Y₂PdGe₂ (#127) / r2SCAN+SOC / V/N 20.6 Å3/atom
SbGaO₂Se (#99) / r²SCAN / elastic stiffness constant C11 177.3 GPa / elastic stiffness constant C12 114.7 GPa / elastic stiffness constant C13 61.12 GPa / elastic stiffness constant C33 145.9 GPa / elastic stiffness constant C44 -208.8 GPa
cobalt tellurite (CoTeO₃) (#62), (0 0 1) facet, 5.3 Å thick film / r2SCAN+rVV10 (remark: not the ground state) / maximum atom-resolved spin moment 2.554 μ_B
Ti₄AlSnC₂ (#187), (112̄0) facet, 7.7 Å thick film / HSE12s / calculated VBM–CBM gap 0.00 eV
NaNdSe₂ (#166) / MS1 / calculated VBM–CBM gap 1.41 eV
La₂Ir₄Sn₃Sb (#21), Ba dopant on a La site, 1 of 6 replaced / PET-OMat-S (machine-learned potential) / energy of substitution 1.02 eV
Cu₂ZnO₃ (#59), (1 0 0) facet, 5.9 Å thick film / vdW-DF3-opt2 / work function Φ 4.97 eV
Zr₄Co (#72), (0 1 0) facet, 12.6 Å thick film / r²SCAN / specific surface energy 1.56 J m⁻²
Ag₂In₂GaSn₃ (#21) / WC / DOS within ~0.4 eV of E_F 0.375 states/eV per atom
CsMnBiCl6 (P312), (11-20) surface, 13.7 Å film / r²SCAN / maximum atom-resolved spin moment 4.544 μ_B
Sr₂Cu₂ScAlN₂ (#74) / BLYP (remark: doubtful: it includes the strain energy of another functional's geometry) / formation enthalpy -0.75 eV/atom
HfNbZn2 (P4/mmm), neutral Hf vacancy, 32-atom cell / HSE06 / DOS within ~0.4 eV of E_F 0.506 states/eV per atom
BiSb₃Te₆ (#6), nanosheet, number of layers: 2 / LDA (remark: doubtful) / cleavage energy 0.19 J m⁻²
VHfTaO₆ (#102), (1 0 0) facet, 7.1 Å thick film / CHGNet 0.3.0 (machine-learned potential) / specific surface energy 0.90 J m⁻²
Ga2AlN2P (Imm2), (100) surface, 6.8 Å film / r²SCAN / specific surface energy 1.07 J m⁻²
RbSrSb (#129), (1 0 0) facet, 5.6 Å thick film / GGA-PBEsol / electron affinity χ 1.68 eV
Mg₄TiPt₅ (#123), (1 1 0) facet, 4.1 Å thick film / PET-OMAD-S (machine-learned potential) / specific surface energy 1.52 J m⁻²
Ga₄SiO₈ (#12), (0 0 1) facet, 22.6 Å thick film / HSE06 / electron affinity χ 4.78 eV
Mg₃Ag₄Al (#166), Zn dopant on an Al site, 1 of 4 replaced / r2SCAN-L (remark: doubtful: it includes the strain energy of another functional's geometry) / energy of substitution 0.07 eV
AuCoS₂ (#166) / PBEsol+DMFT / largest local d moment surviving at long times in the paramagnet 0.000 μ_B / largest equal-time local magnetic moment of any d shell 1.264 μ_B
ZrCo₂As₂ (#129), (1 0 0) facet, 4.0 Å thick film / GGA-PBEsol / specific surface energy 1.10 J m⁻²
TaPd (P4/nmm) / r²SCAN / DOS within ~0.2 eV of E_F 0.508 states/eV per atom / mean Fermi velocity ⟨v_F⟩ 5.080 10⁵ m/s
silica (SiO₂) (#182), Fe dopant on a Si site, 1 of 12 replaced / HSE06 (remark: doubtful: it includes the strain energy of another functional's geometry) / energy of substitution 7.03 eV
MgZr₃C₂ (#194), neutral C interstitial, pure-element reservoirs, 36-atom supercell / r²SCAN / E_f 0.06 eV